Calculated properties

| Crystal | Space group | Case | Theory | Remark | Result |
|---|---|---|---|---|---|
| Pd2AuZn(110) surface | Fm-3m | 8.8 Å film | PET-OMat-S (machine-learned potential) | - | surface energy per unit area 1.03 J/m² |
| TbSeO3Cl(010) surface | Pnma | 7.0 Å film | r²SCAN | - | computed band-gap energy 1.35 eV |
| Ti2InN MAX phase | - | Be atom occupying an In lattice site (Be_In), 1 in 8 | PBEsol | - | electronic DOS in a window of about ±0.4 eV centered on the Fermi energy 0.496 states/eV per atom |
| Ca2LaCu4Si4 | C2/m | Ag atom occupying a Cu lattice site (Ag_Cu) (3-fold site), 1 in 12 | r²SCAN | - | electronic DOS in a window of about ±0.4 eV centered on the Fermi energy 0.414 states/eV per atom |
| Zr2V3Al | R-3m | Mo atom occupying a Zr lattice site (Mo_Zr), 25% Mo | r²SCAN+SOC | - | electronic DOS in a window of about ±0.4 eV centered on the Fermi energy 1.268 states/eV per atom |
| RaSr2S3 | P-3m1 | neutral S vacancy (next to 6 Sr), 24-atom cell | LDA | doubtful | net spin magnetic moment per cell 0.333 μ_B; maximum spin magnetic moment on a single atom 0.009 μ_B |
| Y2NiAs2(11-20) surface | P63/mmc | 8.1 Å film | r²SCAN | - | computed band-gap energy 0.23 eV |
| Pt2Au13 | P-1 | neutral Au vacancy (site 4 of 7), 30-atom cell, Au-rich | optPBE-vdW | doubtful: it includes the strain energy of another functional's geometry | E_form 0.30 eV |
| Pd3Au2Al(010) surface | Cmmm | 6.2 Å film | r²SCAN+SOC | - | electron work function 5.05 eV |
| Ga2MnWO8 | Cmmm | - | r²SCAN+rVV10 | doubtful: it includes the strain energy of another functional's geometry | E_f -2.16 eV atom⁻¹ |
| RhNi4(110) surface | I4/m | 4.0 Å film | LDA | doubtful: it includes the strain energy of another functional's geometry | surface energy per unit area 3.41 J/m² |
| Rb3KZn2Sn2 | Pm | - | PET-OMat-S (machine-learned potential) | - | B0 12 GPa |